TiN(111) terminated by a full NH layer at the next N lattice sites, reaction N-H* + MgCp2 → N-Mg(C5H5)* + CpH (first ligand exchange), lateral cell area of 0.93 nm²
functional: rev-vdW-DF2//r²SCAN+rVV10
remark: r2SCAN+rVV10 missed its lab check on barriers
activation energy (largest minimum-to-saddle rise): 0.62 eV
energy of the transition state above the separated reactants: 0.16 eV
ΔE‡_rev (adsorbed products): 1.25 eV
Ea,overall incl. desorption (largest energy increase from any state to a later one): 0.62 eV

(10-10) surface of fluorinated wurtzite-type ZnO, 11.9 F atoms/nm², ligand transfer F* + SiF2Cl2 → Cl* + SiF3Cl, which hands Cl to a top Zn atom (originally bonded to 4 F and 1 O), A = 1.34 nm² per surface cell
functional: r²SCAN+rVV10
remark: this method missed its lab check on barriers; the surface is metastable, as it has a lower form
Ea from the adsorbed state: 0.39 eV
ΔETS (relative to the separated reactants): -0.11 eV
barrier for the reverse step, starting from the adsorbed products: 1.44 eV
Ea,overall (largest rise from any state to a later one, incl. desorption): 0.45 eV

fluorinated monoclinic ZrO2(-111), with 18.0 F per nm², ligand transfer F* + Ga(CH3)3 → CH3* + GaF(CH3)2, which hands CH3 to a top Zr atom (originally bonded to 5 F and 3 O), 1.33 nm² cell
functional: HSE06-D3(BJ)//r²SCAN+rVV10
remark: r2SCAN+rVV10 missed its lab check on barriers; a lower path may exist; the starting site has a lower form; the surface is metastable, as it has a lower form
Ea from the adsorbed state: 0.63 eV
ΔETS (relative to the separated reactants): 0.00 eV
barrier for the reverse step, starting from the adsorbed products: 0.60 eV

low-cristobalite SiO2(101) carrying 4.9 single (Q³) SiOH groups per 100 Å², reaction Si-O-H* + Sn(NMe2)4 → Si-O-Sn(NMe2)3* + HNMe2 (next cycle's ligand exchange; following O-H* + SiCl4 → O-SiCl3* + HCl and then O-SiCl3* + H2O → O-SiCl2(OH)* + HCl and then O-SiCl2(OH)* + H2O → O-SiCl(OH)2* + HCl and then O-SiCl(OH)2* + H2O → O-Si(OH)3* + HCl; the grafted Si is bonded to one O of the surface), lateral cell size 1.63 nm²
functional: HSE06-D3(BJ)//r²SCAN+rVV10
remark: r2SCAN+rVV10 missed its lab check on barriers
activation energy Ea measured from the adsorbed state: 0.43 eV
ΔETS (vs. separated reactants): -1.06 eV
ΔE‡_rev (adsorbed products → TS): 0.83 eV
overall ΔE‡ including the desorption step (greatest rise from any state to any that follows it): 0.65 eV

six-coordinate site of α-AlF3(01-12), ligand transfer F* + AlCl(CH3)2 → CH3* + AlFCl(CH3), which hands CH3 to a top Al atom (originally bonded to 6 F; already with 1 CH3 in place of as many F), A = 1.92 nm² per surface cell
functional: HSE06-D3(BJ)//r²SCAN+rVV10
remark: r2SCAN+rVV10 missed its lab check on barriers; a lower path may exist
Ea from the adsorbed state: 2.19 eV
ΔETS (relative to the separated reactants): 0.09 eV
barrier for the reverse step, starting from the adsorbed products: 0.53 eV

NH2/NH-terminated β-Si3N4(0001) (6.0 NH2 nm⁻², 6.0 NH nm⁻²), reaction CoCp(CO)2 → Co(C5H5)(CO)* + CO (neutral ligand's displacement), lateral cell area of 1.50 nm²
functional: r²SCAN+rVV10
remark: not checked against measurements; a spin crossing wasn't calculated; its electronic state is in doubt
Ea from the adsorbed state: 1.44 eV
energy of the transition state above the separated reactants: 0.87 eV
ΔE‡_rev (adsorbed products): 0.25 eV

(10-10) facet of LaCl3, ligand transfer Cl* + Sn(acac)2 → acac* + SnCl(acac), which hands acac to a top La atom (originally bonded to 8 Cl), A = 1.96 nm² per surface cell
functional: ωB97M-V//r²SCAN+rVV10
remark: r2SCAN+rVV10 missed its lab check on barriers
activation energy from an intermediate: 0.29 eV
ΔETS (relative to the separated reactants): -1.24 eV
barrier for the reverse step, starting from the adsorbed products: 0.40 eV

Si(100)(2×1) with two H atoms per dimer (one on each Si), etch step (*Si)2(*SiH)SiH + HCl(g) → (*Si)2SiHCl + *SiH2 (HCl breaking the Si-Si dimer bond; doped with P; P in place of a subsurface Si, two bonds from the site), 1.18 nm² slab model
functional: r²SCAN+rVV10
remark: this method missed its lab check on barriers; a state is metallic, and so sensitive to the k-mesh; for very heavy doping, and the dopant's effect is uncertain by about 0.1 eV
Ea (from the adsorbed state): 1.29 eV
ΔE‡_overall (maximum of Ej − Ei with state j after state i): 1.29 eV

amorphous-phase GeS2, reaction S-S + NH3 → S-NH2 + H-S of one molecule with one S-S bond, at the bond with the most stable TS found
functional: PBE0-D3(BJ) on r²SCAN+rVV10 geometries
remark: barely checked against measurements; a learned potential made the glass; probably about 0.2 eV too low, to judge by coupled cluster on molecules; includes the molecule's move from another atom, where it may react more easily
reaction barrier measured from the molecule's most stable state beside the bond: 2.09 eV

Ge(110) capped by a monolayer of F, one on each topmost Ge, etch step (*Ge)GeF3 + Br(g) → *Ge• + GeBrF3(g) (Br• breaking the last Ge-Ge back bond; once the site has reacted with 2 F2), A = 1.36 nm² per surface cell
functional: rev-vdW-DF2//r²SCAN+rVV10
remark: r2SCAN+rVV10 missed its lab check on barriers; semilocal DFT tends to lower or remove radicals' barriers
Ea from the adsorbed state: 0.14 eV

(100) facet of LiF, ligand transfer F* + SiHCl(CH3)2 → Cl* + SiHF(CH3)2, which hands Cl to a top Li atom (originally bonded to 5 F), A = 1.18 nm² per surface cell
functional: rev-vdW-DF2//r²SCAN+rVV10
remark: r2SCAN+rVV10 missed its lab check on barriers; the saddle covers only part of the step
Ea from the adsorbed state: 0.96 eV
ΔETS (relative to the separated reactants): 0.68 eV
barrier for the reverse step, starting from the adsorbed products: 0.14 eV

hydroxylated anatase TiO2(001) with 4.7×10¹⁴ cm⁻² terminal OH groups, reaction OH* + HCOOH → O2CH* + H2O (surface group's replacement), lateral cell area of 1.28 nm²
functional: HSE06-D3(BJ)//r²SCAN+rVV10
remark: not checked against measurements; a higher saddle may lie on the way; the saddle covers only a later part of the step
Ea from the adsorbed state: 0.32 eV
energy of the transition state above the separated reactants: -0.56 eV
Ea,overall incl. desorption (largest energy increase from any state to a later one): 0.99 eV